DFT results

* zincblende SiGe, S hopping between interstitial positions, an ordered alloy, path: the lowest for long-range travel, charge 0: r²SCAN (remark: a rival form or path lies close; not checked against measurements) lowest principal value of the elastic dipole difference, saddle point minus orientation-averaged ground state (positive = expansive) -8.2 eV, middle eigenvalue of ΔP = P$_{saddle}$ − ⟨P$_{ground}$ state⟩, with ⟨ ⟩ the average over orientations (positive for lattice expansion) -2.7 eV, largest eigenvalue of ΔP$_{ij}$ = P$_{ij}$(saddle) − ⟨P$_{ij}$(ground state)⟩ averaged over orientations (positive for lattice expansion) 11.5 eV
* zincblende indium monophosphide, H hopping between interstitial positions, path: the lowest for long-range travel, charge +1: r²SCAN (remark: this method missed its lab check) lowest principal value of the elastic dipole difference, saddle point minus orientation-averaged ground state (positive = expansive) -8.8 eV, middle eigenvalue of ΔP = P$_{saddle}$ − ⟨P$_{ground}$ state⟩, with ⟨ ⟩ the average over orientations (positive for lattice expansion) -1.8 eV, largest eigenvalue of ΔP$_{ij}$ = P$_{ij}$(saddle) − ⟨P$_{ij}$(ground state)⟩ averaged over orientations (positive for lattice expansion) -1.4 eV
* hafnium zirconate (No. 7), B hopping between interstitial positions, an ordered alloy, path: the lowest for long-range travel along one line, charge -1: r²SCAN (remark: a rival form or path lies close; not checked against measurements) lowest principal value of the elastic dipole difference, saddle point minus orientation-averaged ground state (positive = expansive) -3.2 eV, middle eigenvalue of ΔP = P$_{saddle}$ − ⟨P$_{ground}$ state⟩, with ⟨ ⟩ the average over orientations (positive for lattice expansion) 0.2 eV, largest eigenvalue of ΔP$_{ij}$ = P$_{ij}$(saddle) − ⟨P$_{ij}$(ground state)⟩ averaged over orientations (positive for lattice expansion) 14.2 eV
* α-Ti (P63/mmc), Al migration by the vacancy mechanism, path: the lowest for long-range travel within one plane, on Ti's site, paired with a vacancy of Ti: r²SCAN (remark: a rival form or path lies close; the same calculation in PBEsol missed its lab check) lowest principal value of the elastic dipole difference, saddle point minus orientation-averaged ground state (positive = expansive) -4.8 eV, middle eigenvalue of ΔP = P$_{saddle}$ − ⟨P$_{ground}$ state⟩, with ⟨ ⟩ the average over orientations (positive for lattice expansion) -1.3 eV, largest eigenvalue of ΔP$_{ij}$ = P$_{ij}$(saddle) − ⟨P$_{ij}$(ground state)⟩ averaged over orientations (positive for lattice expansion) 9.0 eV
* monoclinic hafnium dioxide, Cr hopping between interstitial positions, path: the lowest for long-range travel along one line, charge +3: HSE06 (remark: a rival form or path lies close; the supercell may bias an open shell's anisotropy; not checked against measurements) lowest principal value of the elastic dipole difference, saddle point minus orientation-averaged ground state (positive = expansive) 1.8 eV, middle eigenvalue of ΔP = P$_{saddle}$ − ⟨P$_{ground}$ state⟩, with ⟨ ⟩ the average over orientations (positive for lattice expansion) 13.8 eV, largest eigenvalue of ΔP$_{ij}$ = P$_{ij}$(saddle) − ⟨P$_{ij}$(ground state)⟩ averaged over orientations (positive for lattice expansion) 22.6 eV
* fcc nickel, Ni vacancy migration, path: a nearest-neighbour hop: PBEsol (remark: the same calculation in RPBE missed its lab check) lowest principal value of the elastic dipole difference, saddle point minus orientation-averaged ground state (positive = expansive) -0.6 eV, middle eigenvalue of ΔP = P$_{saddle}$ − ⟨P$_{ground}$ state⟩, with ⟨ ⟩ the average over orientations (positive for lattice expansion) -0.4 eV, largest eigenvalue of ΔP$_{ij}$ = P$_{ij}$(saddle) − ⟨P$_{ij}$(ground state)⟩ averaged over orientations (positive for lattice expansion) 8.2 eV
* 3C-carborundum (No. 216), Cr hopping between interstitial positions, path: the lowest for long-range travel, charge +1: PBEsol (remark: not checked against measurements) lowest principal value of the elastic dipole difference, saddle point minus orientation-averaged ground state (positive = expansive) -5.7 eV, middle eigenvalue of ΔP = P$_{saddle}$ − ⟨P$_{ground}$ state⟩, with ⟨ ⟩ the average over orientations (positive for lattice expansion) 11.1 eV, largest eigenvalue of ΔP$_{ij}$ = P$_{ij}$(saddle) − ⟨P$_{ij}$(ground state)⟩ averaged over orientations (positive for lattice expansion) 11.1 eV
* C (Fd-3m), F migration by the interstitial mechanism, path: the lowest for long-range travel, charge -1: DD-r²SCAN (remark: depends on the cell's size; a rival form or path lies close; the same calculation in r2SCAN missed its lab check) lowest principal value of the elastic dipole difference, saddle point minus orientation-averaged ground state (positive = expansive) -27.8 eV, middle eigenvalue of ΔP = P$_{saddle}$ − ⟨P$_{ground}$ state⟩, with ⟨ ⟩ the average over orientations (positive for lattice expansion) 10.1 eV, largest eigenvalue of ΔP$_{ij}$ = P$_{ij}$(saddle) − ⟨P$_{ij}$(ground state)⟩ averaged over orientations (positive for lattice expansion) 11.0 eV
* CuAu-type InGaAs$_{2}$, La hopping between interstitial positions, an ordered alloy, path: the lowest for long-range travel within one plane, charge +3: PBEsol (remark: a rival form or path lies close; not checked against measurements) lowest principal value of the elastic dipole difference, saddle point minus orientation-averaged ground state (positive = expansive) -3.4 eV, middle eigenvalue of ΔP = P$_{saddle}$ − ⟨P$_{ground}$ state⟩, with ⟨ ⟩ the average over orientations (positive for lattice expansion) 0.0 eV, largest eigenvalue of ΔP$_{ij}$ = P$_{ij}$(saddle) − ⟨P$_{ij}$(ground state)⟩ averaged over orientations (positive for lattice expansion) 4.3 eV
* zincblende gallium monophosphide, F hopping between interstitial positions, path: the lowest for long-range travel, charge -1: HSE06 (remark: not checked against measurements) lowest principal value of the elastic dipole difference, saddle point minus orientation-averaged ground state (positive = expansive) -6.0 eV, middle eigenvalue of ΔP = P$_{saddle}$ − ⟨P$_{ground}$ state⟩, with ⟨ ⟩ the average over orientations (positive for lattice expansion) 3.3 eV, largest eigenvalue of ΔP$_{ij}$ = P$_{ij}$(saddle) − ⟨P$_{ij}$(ground state)⟩ averaged over orientations (positive for lattice expansion) 3.3 eV
* zincblende gallium monoarsenide (No. 216), Sn hopping between interstitial positions, path: the lowest for long-range travel, charge +2: r²SCAN (remark: a rival form or path lies close; this method missed its lab check) lowest principal value of the elastic dipole difference, saddle point minus orientation-averaged ground state (positive = expansive) -2.9 eV, middle eigenvalue of ΔP = P$_{saddle}$ − ⟨P$_{ground}$ state⟩, with ⟨ ⟩ the average over orientations (positive for lattice expansion) -0.3 eV, largest eigenvalue of ΔP$_{ij}$ = P$_{ij}$(saddle) − ⟨P$_{ij}$(ground state)⟩ averaged over orientations (positive for lattice expansion) 2.3 eV
* hcp elemental ruthenium, Ru-vacancy-assisted migration of Ru-site In, path: the lowest for long-range travel: RPBE (remark: a rival form or path lies close; the same calculation in PBEsol missed its lab check) lowest principal value of the elastic dipole difference, saddle point minus orientation-averaged ground state (positive = expansive) 0.3 eV, middle eigenvalue of ΔP = P$_{saddle}$ − ⟨P$_{ground}$ state⟩, with ⟨ ⟩ the average over orientations (positive for lattice expansion) 1.7 eV, largest eigenvalue of ΔP$_{ij}$ = P$_{ij}$(saddle) − ⟨P$_{ij}$(ground state)⟩ averaged over orientations (positive for lattice expansion) 14.0 eV
* copper (No. 225), He hopping between interstitial positions, path: the lowest for long-range travel: RPBE (remark: the same calculation in PBEsol missed its lab check) lowest principal value of the elastic dipole difference, saddle point minus orientation-averaged ground state (positive = expansive) -2.0 eV, middle eigenvalue of ΔP = P$_{saddle}$ − ⟨P$_{ground}$ state⟩, with ⟨ ⟩ the average over orientations (positive for lattice expansion) 0.7 eV, largest eigenvalue of ΔP$_{ij}$ = P$_{ij}$(saddle) − ⟨P$_{ij}$(ground state)⟩ averaged over orientations (positive for lattice expansion) 0.7 eV
* cubic zirconium(III) nitride, N-vacancy-assisted migration of N-site O, path: the lowest for long-range travel: PBEsol (remark: a rival form or path lies close; not checked against measurements) lowest principal value of the elastic dipole difference, saddle point minus orientation-averaged ground state (positive = expansive) 4.1 eV, middle eigenvalue of ΔP = P$_{saddle}$ − ⟨P$_{ground}$ state⟩, with ⟨ ⟩ the average over orientations (positive for lattice expansion) 10.4 eV, largest eigenvalue of ΔP$_{ij}$ = P$_{ij}$(saddle) − ⟨P$_{ij}$(ground state)⟩ averaged over orientations (positive for lattice expansion) 21.0 eV
* diamond cubic elemental silicon (No. 227), Pt hopping between interstitial positions, path: the lowest for long-range travel, charge 0: PBEsol (remark: an unconfirmed saddle; the same calculation in r2SCAN missed its lab check) lowest principal value of the elastic dipole difference, saddle point minus orientation-averaged ground state (positive = expansive) -4.5 eV, middle eigenvalue of ΔP = P$_{saddle}$ − ⟨P$_{ground}$ state⟩, with ⟨ ⟩ the average over orientations (positive for lattice expansion) -2.3 eV, largest eigenvalue of ΔP$_{ij}$ = P$_{ij}$(saddle) − ⟨P$_{ij}$(ground state)⟩ averaged over orientations (positive for lattice expansion) -1.7 eV
* monoclinic gallia, Ga-vacancy-assisted migration of Ga-site Ti, path: the lowest for long-range travel along one line, charge -2: PBEsol (remark: not checked against measurements) lowest principal value of the elastic dipole difference, saddle point minus orientation-averaged ground state (positive = expansive) -5.0 eV, middle eigenvalue of ΔP = P$_{saddle}$ − ⟨P$_{ground}$ state⟩, with ⟨ ⟩ the average over orientations (positive for lattice expansion) 8.9 eV, largest eigenvalue of ΔP$_{ij}$ = P$_{ij}$(saddle) − ⟨P$_{ij}$(ground state)⟩ averaged over orientations (positive for lattice expansion) 11.5 eV